Simulation summary

two CsCl-type RuAl(110) electrodes joined by 14.3 O atoms per nm², listed from the bottom up, close-packed rows parallel by r²SCAN (remark: this method missed its lab check; an idealized interface; the parted faces rebuild; it has moments that may be an artifact; a lower structure may exist) -> minimum work of separation 1.73 J/m^2
Σ13 (431)[-111] symmetric tilt grain boundary in fluorite NiSi2 by r²SCAN (remark: not checked against measurements) -> work of separation per unit area 1.72 J/m^2
coincidence interface of Si-terminated CoSi2(111) with N-terminated wurtzite AlN(000-1), matched at 9:13 surface cells, rotated by 13.9°, AlN strained by 0.7% and 0.7% by r²SCAN (remark: this method missed its lab check; an idealized interface) -> interfacial work of separation, each face keeping its own interfacial atoms 3.28 J/m^2
Mo-terminated A15 Mo3Si(001) / 7 Cl atoms per nm² / Mo2Si-terminated A15 Mo3Si(001) junction, listed from the bottom up, close-packed rows parallel by RPBE (remark: the same calculation in r2SCAN missed its lab check; an idealized interface; a lower structure may exist) -> minimum work of separation 0.93 J/m^2
Σ5 (110)/(7-10)[001] asymmetric tilt grain boundary in bcc W by GGA-PBEsol (remark: not checked against measurements) -> work of separation per unit area 5.12 J/m^2
Σ11 (332)[1-10] symmetric tilt grain boundary in CsCl-type NiAl by GGA-PBEsol (remark: not checked against measurements) -> work of separation per unit area 3.48 J/m^2
the Σ19 (116)[1-10] symmetric tilt grain boundary in bcc Nb by GGA-PBEsol (remark: not checked against measurements) -> work of separation per unit area 4.20 J/m^2
Σ53 (6-41)[11-2] symmetric tilt grain boundary in fcc Ir by r²SCAN (remark: not checked against measurements) -> work of separation per unit area 4.64 J/m^2
Σ17 (334)[1-10] STGB in CsCl-type IrAl by RPBE (remark: not checked against measurements) -> work of separation per unit area 2.86 J/m^2
(21-33) twin boundary in hcp hafnium by r²SCAN (remark: not checked against measurements; may depend on the cell's size) -> work of separation per unit area 3.32 J/m^2
(10-15) twin boundary of WC-structured MoP by r²SCAN (remark: not checked against measurements; a lower structure may exist) -> work of separation per unit area 3.46 J/m^2
Σ51 (551)[1-10] symmetric tilt grain boundary in rock-salt TiC by GGA-PBEsol (remark: not checked against measurements) -> work of separation per unit area 5.70 J/m^2